Simulation summary

Formula & Symmetry & System & Theory & Remark & Result \\
\hline
InGaZnO4 & P2/m & vacancy of Ga, Ga and Zn ordered in rows, charge -3, atom: O with 1 Ga at 1.80 Å and 2 Zn at 1.89 to 1.99 Å, 2.2 Å from the defect & PBEsol ΔSCF on r2SCAN geometries & such values missed their lab check & core-level O 1s binding-energy shift (relative to the same site in the perfect crystal) -1.98 eV; core-level O 1s binding-energy shift (relative to the mean over O's sites in the perfect crystal) -1.72 eV \\
rutile SnO$_2$ & P4$_2$/mnm & bismuth incorporated on the tin sublattice (Bi$_{\mathrm{Sn}}$), charge +1, atom: O with 2 Sn at 2.09 Å and 1 Bi at 2.10 Å, 2.1 Å from the defect & HSE06 ΔSCF on r2SCAN geometries & such values missed their lab check & core-level O 1s binding-energy shift (relative to the perfect crystal) 0.62 eV \\
amorphous phase of In-Ga-Zn-O with 3:1:2 cation stoichiometry & - & O atom (neighbours Ga at 1.85 Å (which has 4 O), In at 2.11 Å (5 O), In at 2.13 Å (6 O)), defect-free, melt-quenched sample 4 & r2SCAN ΔSCF & not checked against measurements; a learned potential made the glass & core-level O 1s binding-energy shift (relative to its element's mean in the defect-free film) -0.18 eV \\
bare TiN(100) surface & - & O atom (bonded to N, and to Ti of the surface) of intact adsorbed N2O, adsorbate coverage of 0.86 per nm² & r2SCAN ΔSCF on r2SCAN+rVV10 geometries & not checked against measurements; at best metastable, as a reacted form is lower & core-level O 1s binding-energy shift (relative to O bonded to N in gaseous N2O, after adding the adsorbate-free surface's work function) -7.59 eV; initial-state part of the O 1s shift (relative to O bonded to N in gaseous N2O, after adding the adsorbate-free surface's work function) -3.24 eV; final-state (screening) part of the O 1s shift (relative to O bonded to N in gaseous N2O, after adding the adsorbate-free surface's work function) -4.35 eV \\
SiO$_2$ (amorphous, 4.1 surface OH per nm²) & - & O atom (in C3H9O3Si; bonded to C and Si; accepting an H bond from O) of the adsorbed product of the step O-H* + SiPh(OMe)3 → O-Si(OMe)3* + C6H6, adsorbate coverage of 0.69 per nm² & PBEsol ΔSCF on r2SCAN+rVV10 geometries & not checked against measurements; one small patch, and a learned potential made the glass; the surface is metastable, as it has a lower form; the product may have lower forms & core-level O 1s binding-energy shift (relative to O bonded to C and Si in gaseous SiPh(OMe)3) 0.69 eV \\
GeO2 on Ge(001) & - & O atom (bonded to 2 Ge at 1.74 to 1.77 Å with an angle of 118°; 4.0 Å into the amorphous GeO2 from the interface) in a stack & r2SCAN ΔSCF on HSE06 geometries & atoms' shifts narrowly missed their lab check; one small model of the interface & core-level O 1s binding-energy shift (relative to the mean line inside the amorphous GeO2) -0.14 eV \\
monoclinic ZrO$_2$ & - & fluorine incorporated on the oxygen sublattice neighboring a zirconium vacancy (F$_{\mathrm{O}}$–V$_{\mathrm{Zr}}$), charge -3, on the O site with 3 Zr at 2.05 to 2.16 Å, atom: O with 3 Zr at 2.04 to 2.17 Å, 2.5 Å from the defect & HSE06 ΔSCF on r2SCAN geometries & such values missed their lab check & core-level O 1s binding-energy shift (relative to the same site in the perfect crystal) -1.30 eV; core-level O 1s binding-energy shift (relative to the mean over O's sites in the perfect crystal) -1.05 eV \\
alpha-Al$_2$O$_3$ & R$\bar{3}$c & sulfur incorporated on the oxygen sublattice (S$_{\mathrm{O}}$), charge 0, atom: O with 4 Al at 1.83 to 2.09 Å, 2.7 Å from the defect & HSE06 ΔSCF on r2SCAN geometries & such values missed their lab check & core-level O 1s binding-energy shift (relative to the perfect crystal) -0.34 eV \\
non-crystalline In-Zn oxide of metal composition In:Zn = 2:1 & - & random atom, in the absence of defects & HSE06 ΔSCF on r2SCAN geometries & not checked against measurements; a learned potential made the glass & core-level O 1s binding-energy shift (relative to its element's mean in the defect-free film, highest of 16 sites) 0.38 eV; scatter (1σ) of the core-level O 1s binding-energy shift (over 16 sites) 0.26 eV; core-level O 1s binding-energy shift (relative to its element's mean in the defect-free film, mean over the 3 sites where it's bonded to 2 In and 2 Zn) -0.16 eV; core-level O 1s binding-energy shift (relative to its element's mean in the defect-free film, mean over the 3 sites where it's bonded to 3 In and 1 Zn) 0.20 eV; core-level O 1s binding-energy shift (relative to its element's mean in the defect-free film, mean over the 4 sites where it's bonded to 4 In) 0.16 eV; core-level O 1s binding-energy shift (relative to its element's mean in the defect-free film, mean over the 3 sites where it's bonded to 1 In and 3 Zn) -0.07 eV \\
amorphous phase of In-Ga-Zn-O with 3:1:1 cation stoichiometry & - & O atom (neighbours Zn at 1.98 Å (which has 5 O), Zn at 2.12 Å (4 O), In at 2.14 Å (6 O), In at 2.23 Å (5 O); 3.48 Å from the defect) at an O vacancy holding one H (charge +1; as H on metal; the missing O was bonded to 2 In and 1 Zn; nearest metals In at 1.8 Å, Zn at 1.9 Å, In at 2.1 Å, In at 3.3 Å and Zn at 3.4 Å) & HSE06 ΔSCF on r2SCAN geometries & not checked against measurements; a learned potential made the glass; includes a lasting rearrangement of the glass; without the cell's charged background, about 0.2 eV higher per unit of positive charge & core-level O 1s binding-energy shift (relative to its element's mean in the defect-free film) -0.01 eV \\
HfZrO$_4$ & Pc & platinum incorporated on the hafnium sublattice (Pt$_{\mathrm{Hf}}$), polar orthorhombic phase, Hf and Zr in alternate (001) planes, charge -2, atom: O with 2 Zr at 2.06 to 2.10 Å and 1 Hf at 2.14 Å, 2.9 Å from the defect & HSE06 ΔSCF on r2SCAN geometries & such values missed their lab check & core-level O 1s binding-energy shift (relative to the same site in the perfect crystal) -1.11 eV; core-level O 1s binding-energy shift (relative to the mean over O's sites in the perfect crystal) -0.88 eV \\
HfO$_2$/SiO$_2$ on a (001)-oriented silicon substrate & - & mean line of the regular O atoms inside the amorphous HfO2 in a stack & PBEsol ΔSCF on HSE06 geometries & one small model of the interface; includes this model's interface dipole & core-level O 1s binding-energy shift (relative to the mean line inside the amorphous SiO2 on the channel's upper face) -1.32 eV \\
a-In$_2$O$_3$ & - & O atom (neighbours In at 2.04 Å (which has 6 O), In at 2.05 Å (5 O), In at 2.09 Å (5 O); 2.89 Å from the defect) at an O vacancy holding one H (charge +1; as H on metal; the missing O was bonded to 4 In; nearest metals In at 1.8 Å, In at 2.6 Å, In at 2.6 Å, In at 3.6 Å and In at 3.6 Å) & r2SCAN ΔSCF & not checked against measurements; a learned potential made the glass; includes a lasting rearrangement of the glass; without the cell's charged background, about 0.2 eV higher per unit of positive charge & core-level O 1s binding-energy shift (relative to its element's mean in the defect-free film) -0.39 eV \\
amorphous HfO$_2$ film on amorphous In$_3$GaZn$_2$O$_8$ & - & O atom (bonded to 1 Ga at 1.91 Å, 1 In at 2.16 Å and 1 Hf at 2.27 Å; 2.9 Å from the defect's centre; 2.1 Å into the amorphous In3GaZn2O8 from the interface) at N on O's site with added H (charge 0; 2.4 Å into the amorphous In3GaZn2O8 from the interface) in a stack & r2SCAN ΔSCF on HSE06 geometries & atoms' shifts narrowly missed their lab check; one small model of the interface; a lower structure may be missing & core-level O 1s binding-energy shift (relative to the same atom without the defect) 0.03 eV \\
zircon (ZrSiO$_4$) & - & oxygen vacancy neighboring a silicon vacancy (V$_{\mathrm{O}}$–V$_{\mathrm{Si}}$), charge -2, atom: O with 2 Zr at 1.97 to 1.98 Å, 1.8 Å from the defect & HSE06 ΔSCF on r2SCAN geometries & such values missed their lab check & core-level O 1s binding-energy shift (relative to the perfect crystal) -2.44 eV \\
non-crystalline In-Zn oxide of metal composition In:Zn = 1:3 & - & hydroxyl's O at interstitial H (charge +1) & HSE06 ΔSCF on r2SCAN geometries & a learned potential made the glass; without the cell's charged background, about 0.2 eV higher per unit of positive charge; some sites include a lasting rearrangement of the glass & core-level O 1s binding-energy shift (relative to its element's mean in the defect-free film, mean over 15 sites) 1.44 eV; core-level O 1s binding-energy shift (relative to its element's mean in the defect-free film, lowest of 15 sites) 0.78 eV; core-level O 1s binding-energy shift (relative to its element's mean in the defect-free film, highest of 15 sites) 2.14 eV; core-level O 1s binding-energy shift (relative to its element's mean in the defect-free film, mean over the 3 sites where it's bonded to 1 In and 2 Zn) 1.61 eV; core-level O 1s binding-energy shift (relative to its element's mean in the defect-free film, mean over the 9 sites where it's bonded to 3 Zn) 1.53 eV \\
non-crystalline In-Zn oxide of metal composition In:Zn = 1:1 & - & O atom (neighbours Zn at 2.02 Å (which has 4 O), In at 2.18 Å (6 O), In at 2.19 Å (5 O), In at 2.23 Å (6 O); 2.67 Å from the defect) at interstitial H (charge -1; as H on metal; nearest metals Zn at 1.7 Å, Zn at 1.8 Å, In at 2.2 Å, Zn at 3.3 Å and Zn at 3.3 Å) & r2SCAN ΔSCF & not checked against measurements; a learned potential made the glass; usually not the lowest form at this charge; includes a lasting rearrangement of the glass; without the cell's charged background, about 0.2 eV higher per unit of positive charge & core-level O 1s binding-energy shift (relative to its element's mean in the defect-free film) -0.53 eV \\
amorphous Al2O3 on monolayer MoS2 & - & O atom (bonded to 3 Al at 1.82 to 1.88 Å; 6.5 Å into the amorphous Al2O3 from the interface) in a stack & HSE06 ΔSCF on HSE06+D3(BJ) geometries & atoms' shifts narrowly missed their lab check; one small model of the interface & core-level O 1s binding-energy shift (relative to the mean line inside the amorphous Al2O3) -0.59 eV \\
non-crystalline Ga-Zn oxide of metal composition Ga:Zn = 5:1 & - & O atom (neighbours Ga at 1.86 Å (which has 4 O), Ga at 1.87 Å (5 O), Ga at 1.87 Å (5 O)), defect-free, melt-quenched sample 1 & r2SCAN ΔSCF & not checked against measurements; a learned potential made the glass & core-level O 1s binding-energy shift (relative to its element's mean in the defect-free film) 0.61 eV \\
SiO$_2$ on Si$_{0.75}$Ge$_{0.25}$(001) biaxially strained to the Si lattice constant & - & O atom (bonded to 2 Si at 1.65 Å with an angle of 147°; 4.2 Å from the defect's centre; 0.2 Å into the Si0.75Ge0.25 from the interface) at interstitial H (charge -1; 0.2 Å into the amorphous SiO2 from the interface) in a stack & r2SCAN ΔSCF on HSE06 geometries & atoms' shifts narrowly missed their lab check; one small model of the interface; the alloy is an ordered stand-in; includes this model's interface dipole & core-level O 1s binding-energy shift (relative to the mean line inside the amorphous SiO2 without the defect) -1.57 eV \\
o-phase HfO$_2$(100) on an amorphous SiO$_2$ layer & - & O atom (bonded to 3 Hf at 2.03 to 2.16 Å; 5.7 Å into the orthorhombic HfO2 from the interface) in a stack & HSE06 ΔSCF & atoms' shifts narrowly missed their lab check; one small model of the interface & core-level O 1s binding-energy shift (relative to the mean line inside the orthorhombic HfO2) -0.23 eV \\
Al2O3 on Al0.25Ga0.75N(0001) & - & O atom (bonded to 3 Al at 1.74 to 1.84 Å; 2.8 Å from the defect's centre; 5.1 Å into the amorphous Al2O3 from the interface at the Ga face (0001) of Al0.25Ga0.75N) at an O vacancy (charge 0; 3.2 Å into the amorphous Al2O3 from the interface at the N face (000-1) of Al0.25Ga0.75N) in a stack & r2SCAN ΔSCF on HSE06 geometries & atoms' shifts narrowly missed their lab check; one small model of the interface; the glass has partly ordered & core-level O 1s binding-energy shift (relative to the mean line inside the amorphous Al2O3 without the defect) 0.11 eV \\
amorphous In-Ga oxide (In:Ga = 3:1) & - & O atom (neighbours Ga at 1.81 Å (which has 4 O), In at 2.04 Å (5 O), In at 2.22 Å (6 O); 2.91 Å from the defect) at an O vacancy holding one H (charge -1; as H on metal; the missing O was bonded to 1 In and 2 Ga; nearest metals Ga at 1.8 Å, In at 2.0 Å, Ga at 2.7 Å, Ga at 3.0 Å and Ga at 3.5 Å) & r2SCAN ΔSCF & not checked against measurements; a learned potential made the glass; it may ionize in a larger cell; metals trap two of the electrons, and in HSE06 such forms are almost never as stable as charge +1; without the cell's charged background, about 0.2 eV higher per unit of positive charge & core-level O 1s binding-energy shift (relative to its element's mean in the defect-free film) -0.30 eV \\
bare (010) surface of NiSi (space group Pnma, b < a and b < c) & - & O atom (bonded to C, and to Si of the surface) of intact adsorbed acetone, adsorbate coverage of 0.89 per nm² & PBEsol ΔSCF on r2SCAN+rVV10 geometries & not checked against measurements; the thin slab distorts; the surface is metastable, as it has a lower form & core-level O 1s binding-energy shift (relative to O bonded to C in gaseous acetone, after adding the adsorbate-free surface's work function) -2.08 eV \\
bare Rh(111) surface & - & O atom (in C6H5CoO; bonded to C, and to Rh of the surface) of the adsorbed product of the step CoCp(CO)2 → Co(C5H5)(CO)* + CO*, adsorbate coverage of 1.01 per nm² & r2SCAN ΔSCF on r2SCAN+rVV10 geometries & not checked against measurements; the product may have lower forms & core-level O 1s binding-energy shift (relative to O bonded to C in gaseous CoCp(CO)2, after adding the adsorbate-free surface's work function) -3.17 eV; initial-state part of the O 1s shift (relative to O bonded to C in gaseous CoCp(CO)2, after adding the adsorbate-free surface's work function) 0.07 eV; final-state (screening) part of the O 1s shift (relative to O bonded to C in gaseous CoCp(CO)2, after adding the adsorbate-free surface's work function) -3.24 eV \\
amorphous phase of In-Ga-Zn-O with 2:1:2 cation stoichiometry & - & O atom (neighbours Zn at 1.93 Å (which has 4 O), In at 2.09 Å (5 O), In at 2.14 Å (6 O); 2.01 Å from the defect) at an O vacancy (charge +2; the missing O was bonded to 2 In and 2 Zn; nearest metals Zn at 1.8 Å, In at 2.3 Å, Zn at 2.9 Å, In at 2.9 Å and Zn at 3.2 Å) & LAK ΔSCF on r2SCAN geometries & not checked against measurements; a learned potential made the glass; without the cell's charged background, about 0.2 eV higher per unit of positive charge & core-level O 1s binding-energy shift (relative to its element's mean in the defect-free film) -0.31 eV \\
β-Si$_3$N$_4$(0001) termination carrying 6.0 NH$_2$ + 6.0 NH per nm² & - & O atom (bonded to C and Hf; accepting an H bond from N; one of 4 alike) of intact adsorbed Hf(OMe)4, adsorbate coverage of 0.67 per nm² & PBEsol ΔSCF on r2SCAN+rVV10 geometries & not checked against measurements & core-level O 1s binding-energy shift (relative to O bonded to C and Hf in gaseous Hf(OMe)4) -1.64 eV \\
HfO$_2$/SiO$_2$/Si$_{0.75}$Ge$_{0.25}$(001) (channel strained to Si) & - & O atom (bonded to 2 Si at 1.60 to 1.68 Å with an angle of 147°; 2.6 Å from the defect's centre; at the Si0.75Ge0.25/SiO2 interface at the channel's upper face) at interstitial H (charge +1; 0.9 Å into the Si0.75Ge0.25 from the Si0.75Ge0.25/SiO2 interface at the channel's upper face) in a stack & HSE06 ΔSCF & atoms' shifts narrowly missed their lab check; one small model of the interface; the alloy is an ordered stand-in & core-level O 1s binding-energy shift (relative to the same atom without the defect) 0.97 eV \\
hydroxylated m-HfO$_2$($\bar{1}$11) with terminal and bridging OH coverages of 2.3 and 2.3 nm⁻² & - & O atom (in CHO2; bonded to C, and to Hf of the surface; one of 2 alike) of reacted HCOOH (split into CHO2 (on Hf) and H (on O)), adsorbate coverage of 0.76 per nm² & PBEsol ΔSCF on r2SCAN+rVV10 geometries & not checked against measurements; other products may be lower & core-level O 1s binding-energy shift (relative to O bonded to C in gaseous HCOOH) -1.46 eV \\
amorphous SiO$_2$ capacitor with Ru(0001) electrodes and 1.1 excess O atoms per nm² & - & O atom (bonded to 2 Si at 1.61 to 1.62 Å with an angle of 146°; 2.5 Å from the defect's centre; 3.5 Å into the amorphous SiO2 from the electrode's outer plane) at F on O's site (2.4 Å into the amorphous SiO2 from the electrode's outer plane) in a stack & r2SCAN ΔSCF & atoms' shifts narrowly missed their lab check; one small model of the interface; the shift's zero is unsure by a few tenths of an eV & core-level O 1s binding-energy shift (relative to the mean line 3 to 5.5 Å from the metal in the amorphous SiO2 without the defect) 0.54 eV \\
amorphous phase of In-Ga-Zn-O with 2:2:1 cation stoichiometry & - & O atom (neighbours Ga at 1.89 Å (which has 5 O), Zn at 2.01 Å (5 O), In at 2.07 Å (6 O), In at 2.15 Å (6 O)), defect-free, melt-quenched sample 5 & r2SCAN ΔSCF & not checked against measurements; a learned potential made the glass & core-level O 1s binding-energy shift (relative to its element's mean in the defect-free film) 0.37 eV \\
monoclinic Ga$_2$O$_3$ & - & magnesium incorporated on the gallium sublattice (Mg$_{\mathrm{Ga}}$), charge -1, on the Ga site with 6 O at 1.94 to 2.07 Å, atom: O with 2 Ga at 1.81 to 1.90 Å and 1 Mg at 2.02 Å, 2.0 Å from the defect & r2SCAN ΔSCF & such values missed their lab check & core-level O 1s binding-energy shift (relative to the same site in the perfect crystal) -0.90 eV; core-level O 1s binding-energy shift (relative to the mean over O's sites in the perfect crystal) -1.12 eV; initial-state part of the O 1s shift (relative to the same site in the perfect crystal) -1.03 eV; final-state (screening) part of the O 1s shift (relative to the same site in the perfect crystal) 0.13 eV \\